DFT results

Compound & System & Theory & Remark & Result \\
\hline
amorphous ternary oxide containing gallium and zinc in a mole ratio of 5 to 1 & Zn atom (bonded to 4 O; 3.05 Å from the defect) at an O vacancy with one H 2.9 Å away (charge -1; as H on metal; the missing O was bonded to 3 Ga; the metals nearest to the vacant site are Ga at 1.6 Å, Ga at 1.6 Å, Ga at 2.1 Å, Ga at 3.4 Å and Ga at 3.4 Å) & HSE06 on r2SCAN geometries & such values missed their lab check; a learned potential made the glass; metals trap two of the electrons & C_Q (e²qQ/h) of ⁶⁷Zn 16.9 MHz \\
amorphous multicomponent oxide with In, Ga and Zn cations in a mole ratio of 2:1:1 & Zn atom (bonded to 4 O at 1.91 to 2.12 Å), quenched structure 8, no defects & LAK on r2SCAN geometries & such values missed their lab check; a learned potential made the glass; the sign means little, as η is near 1 & C_Q (e²qQ/h) of ⁶⁷Zn -22.6 MHz \\
amorphous ternary oxide containing gallium and zinc in a mole ratio of 1 to 2 & Zn atom (with a share of the trapped electrons; neighbours O at 2.00, 2.01 and 2.03 Å; nearest metal Zn at 2.53 Å; 4.54 Å from the defect) at interstitial H (charge -1; as a hydroxyl; nearest metals Zn at 2.4 Å, Ga at 2.6 Å, Zn at 2.6 Å, Ga at 2.6 Å and Zn at 3.0 Å) & HSE06 on r2SCAN geometries & such values missed their lab check; a learned potential made the glass; metals trap two of the electrons, and in HSE06 such forms are almost never as stable as charge +1 & C_Q (e²qQ/h) of ⁶⁷Zn 13.7 MHz; EFG asymmetry parameter η 0.82 \\
amorphous multicomponent oxide with In, Ga and Zn cations in a mole ratio of 2:1:3 & Zn atom (bonded to 4 O; to 5 O without the defect; 2.75 Å from the defect) at interstitial H (charge -1; as H on metal; nearest metals Zn at 1.6 Å, Zn at 1.7 Å, Zn at 2.8 Å, Zn at 2.8 Å and Ga at 3.0 Å) & r²SCAN & such values missed their lab check; a learned potential made the glass; usually not the lowest form at this charge & C_Q (e²qQ/h) of ⁶⁷Zn -19.0 MHz; EFG asymmetry parameter η 0.30 \\
amorphous ternary oxide containing indium and zinc in a mole ratio of 1 to 5 & Zn atom (bonded to 4 O; 3.35 Å from the defect) at an O vacancy holding two H (charge +2; as one H on metal and a hydroxyl; the missing O was bonded to 2 In and 2 Zn; nearest metals Zn at 1.8 Å, In at 2.4 Å, In at 2.4 Å, Zn at 2.8 Å and Zn at 3.6 Å) & HSE06 on r2SCAN geometries & such values missed their lab check; a learned potential made the glass & C_Q (e²qQ/h) of ⁶⁷Zn -22.7 MHz \\
amorphous multicomponent oxide with In, Ga and Zn cations in a mole ratio of 2:1:2 & Zn atom (bonded to 4 O; 3.78 Å from the defect) at interstitial H (charge -1; as H on metal; nearest metals Zn at 1.6 Å, Ga at 2.9 Å, In at 3.0 Å, Zn at 3.0 Å and In at 3.5 Å) & HSE06 on r2SCAN geometries & such values missed their lab check; a learned potential made the glass; usually not the lowest form at this charge & C_Q (e²qQ/h) of ⁶⁷Zn -21.4 MHz \\
amorphous ternary oxide containing indium and zinc in a mole ratio of 1 to 2 & Zn atom (bonded to 4 O; 3.68 Å from the defect) at an O vacancy (charge 0; the missing O was bonded to 2 In and 2 Zn; nearest metals Zn at 1.7 Å, In at 2.1 Å, In at 2.1 Å, Zn at 2.7 Å and Zn at 3.3 Å) & r²SCAN & such values missed their lab check; a learned potential made the glass; it may ionize in a larger cell & C_Q (e²qQ/h) of ⁶⁷Zn 15.9 MHz; EFG asymmetry parameter η 0.40 \\
amorphous In-Zn oxide (In:Zn = 1:1) & Zn atom (bonded to 3 O and 1 H; to 4 O without the defect; 1.98 Å from the defect) at an O vacancy holding one H (charge +1; as H on metal; the missing O was bonded to 1 In and 3 Zn; nearest metals In at 1.8 Å, Zn at 2.1 Å, Zn at 2.3 Å, Zn at 3.1 Å and Zn at 3.3 Å) & r²SCAN & such values missed their lab check; a learned potential made the glass; includes a lasting rearrangement of the glass & C_Q (e²qQ/h) of ⁶⁷Zn -37.0 MHz; EFG asymmetry parameter η 0.78 \\